Simulation summary

PBEsol predicts that K₄HClBr₂ [P2/m] (biaxially strained by +0.75% in the (001) plane) has an E_strain of 0.260 meV per atom and a mean biaxial stress (tension positive) of 0.177 GPa.
PET-OMat-S+D3(BJ) (machine-learned potential) predicts that TeSe₃O₈ [Ama2] (-3% [010] uniaxial strain) has an E_strain of 1.287 meV per atom and a stress along the uniaxial loading direction (positive for tension) of -0.929 GPa.
r2SCAN gives 2H delafossite AgAlO₂ (biaxially strained by -1.5% in the (11-20) plane) an E_strain of 7.092 meV per atom and a mean biaxial stress (tension positive) of -7.073 GPa.
PBEsol gives MgHgBeS3 [Imm2] (-4.5% biaxial strain in the (001) plane, other dimensions held) an E_strain of 39.99 meV per atom and a mean biaxial stress (tension positive) of -7.721 GPa.
PBEsol predicts that ordered In₀.₈Ga₀.₂As₀.₆Sb₀.₄ [R3m] (biaxially strained by +0.5% in the (11-20) plane) has an E_strain of 0.388 meV per atom and a mean biaxial stress (tension positive) of 0.444 GPa.
PET-OMAD-S (machine-learned potential) predicts that Sc₂S₂Te [Immm] (biaxially strained by +1.5% in the (100) plane) has an E_strain of 3.798 meV per atom and a mean biaxial stress (tension positive) of 1.637 GPa.
PBEsol predicts that Ag₃CuCl₄ [I-42m] (+3.6% equibiaxial strain in (100), other strain components zero) has an E_strain of 15.51 meV per atom and a mean biaxial stress (tension positive) of 2.707 GPa.
r²SCAN+D3(BJ) gives zinc-blende MgSe [F-43m] (biaxially strained by +2.4% in the (111) plane) an E_strain of 8.425 meV per atom and a mean biaxial stress (tension positive) of 2.132 GPa.
LDA predicts that 2H-GaP (biaxially strained by -2.25% in the (11-20) plane) has an E_strain of 12.46 meV per atom and a mean biaxial stress (tension positive) of -4.436 GPa.
SevenNet-l3i5 (machine-learned potential) predicts that InN [F-43m] (-1.5% biaxial strain in the (110) plane) has an E_strain of 4.873 meV per atom and a mean biaxial stress (tension positive) of -3.214 GPa.
r2SCAN gives SnSi3 [R3m] (-1.6% biaxial strain in the (0001) plane) an E_strain of 6.863 meV per atom and a mean biaxial stress (tension positive) of -3.013 GPa.
PET-OMat-S (machine-learned potential) gives B₂AsSb [P-4m2] (strained +1.5% in shear between [100] and [001]) an E_strain of 1.328 meV per atom and a tangential stress of 1.684 GPa.
r²SCAN+D4 predicts that Sr₂Bi₂O₇ [Imma] (biaxially strained by -1% in the (010) plane) has an E_strain of 1.903 meV per atom and a mean biaxial stress (tension positive) of -2.043 GPa.
PET-OMAD-S (machine-learned potential) predicts that MgCoGe [P4/nmm] (-0.75% biaxial strain in the (001) plane) has an E_strain of 0.941 meV per atom and a mean biaxial stress (tension positive) of -1.347 GPa.
PET-OMat-S+D3(BJ) (machine-learned potential) predicts that half-Heusler LiZnN (+1% [111] uniaxial strain) has an E_strain of 0.522 meV per atom and a stress along the uniaxial loading direction (positive for tension) of 1.778 GPa.
SG4 predicts that Cd2Ge2AsP3 [C2] (+2% uniaxial strain along [100]) has an E_strain of 1.997 meV per atom and a stress along the uniaxial loading direction (positive for tension) of 1.465 GPa.
GFN1-xTB (tight binding) gives Ga2Al2BAs5 [R3m] (+1.5% biaxial strain in the (10-10) plane) an E_strain of 3.639 meV per atom and a mean biaxial stress (tension positive) of 1.865 GPa.
PBEsol predicts that CaTe [P6₃/mmc] (+1% [1-100] uniaxial strain) has an E_strain of 0.479 meV per atom and a stress along the uniaxial loading direction (positive for tension) of 0.514 GPa.
HSE06 gives AsTe₂ [C2/m] (strained +1.5% in shear between [001] and [010]) an E_strain of -0.022 meV per atom and a tangential stress of 0.057 GPa.
PET-MAD-S 1.6 (machine-learned potential) predicts that YNbSe₄ [C2/c] (+2% equibiaxial strain in (010), other strain components zero) has an E_strain of 9.804 meV per atom and a mean biaxial stress (tension positive) of 3.026 GPa.
PBEsol gives Sr₂CaO₃ [P-3m1] (biaxially strained by +1% in the (0001) plane) an E_strain of 1.727 meV per atom and a mean biaxial stress (tension positive) of 1.925 GPa.
PBEsol gives YSF [Pnma] (biaxially strained by -2% in the (001) plane) an E_strain of 5.850 meV per atom and a mean biaxial stress (tension positive) of -2.445 GPa.
r2SCAN predicts that Rb₄HCl₂Br [P2/m] (-0.5% [100] uniaxial strain) has an E_strain of 0.042 meV per atom and a stress along the uniaxial loading direction (positive for tension) of -0.075 GPa.
rVV10 gives W2Mo2S7Se [P3m1] (+1.5% biaxial strain in the (0001) plane) an E_strain of 6.589 meV per atom and a mean biaxial stress (tension positive) of 3.639 GPa.
PBEsol+U predicts that ordered Mg₀.₅Zn₀.₅S [P3m1] (+2% [1-100] uniaxial strain) has an E_strain of 1.656 meV per atom and a stress along the uniaxial loading direction (positive for tension) of 1.376 GPa.
r²SCAN+rVV10 gives ordered Sn₀.₂₅Ge₀.₇₅Se₀.₇₅Te₀.₂₅ [Pm] (biaxially strained by -1.6% in the (001) plane) an E_strain of 3.550 meV per atom and a mean biaxial stress (tension positive) of -1.406 GPa.
r2SCAN predicts that In₆NP₂As₃ [P3m1] (biaxially strained by +2% in the (0001) plane) has an E_strain of 8.059 meV per atom and a mean biaxial stress (tension positive) of 2.482 GPa.
LDA predicts that Ba3PtO4 [I4/mmm] (+1% biaxial strain in the (001) plane) has an E_strain of 3.396 meV per atom and a mean biaxial stress (tension positive) of 3.349 GPa.
r2SCAN predicts that cubic TiS₂ [Fd-3m] (biaxially strained by -1.5% in the (110) plane) has an E_strain of 3.259 meV per atom and a mean biaxial stress (tension positive) of -1.825 GPa.
PET-MAD-S 1.6+D3(BJ) (machine-learned potential) gives HfRuI₆ [P-31m] (+1.5% equibiaxial strain in (0001), other strain components zero) an E_strain of 1.527 meV per atom and a mean biaxial stress (tension positive) of 0.438 GPa.
SG4 predicts that SrSi2-type BaSi₂ (biaxially strained by +2% in the (111) plane) has an E_strain of 7.867 meV per atom and a mean biaxial stress (tension positive) of 2.535 GPa.
SevenNet-0 (machine-learned potential) gives HfTaNbC₃ [Imm2] (-1% [100] uniaxial strain) an E_strain of 1.127 meV per atom and a stress along the uniaxial loading direction (positive for tension) of -3.092 GPa.